Within RPBE//rev-vdW-DF2, the reaction RuCp2* → Ru(Cp)* + (Cp)* on Ru(0001) precovered with 5.0 O per nm² (surface cell area 1.59 nm²) (remark: DFT didn't follow the whole path) is found to have an energy of the activated complex relative to the reactant in the gas phase of 2.22 eV.
the reaction NH3* → NH2* + H* on Mo(110) precovered with 8.9 Cl per nm² (1.12 nm² cell) was studied in optB88-vdW//rev-vdW-DF2 (remark: the same calculation in rev-vdW-DF2 missed its lab check on clean surfaces' barriers; the barrier may be too high, as the path starts above the reactants' lowest state), where its energy of the activated complex relative to the reactant in the gas phase equals 0.93 eV and its TS energy shift, covered minus clean surface, gas-referenced equals 1.23 eV.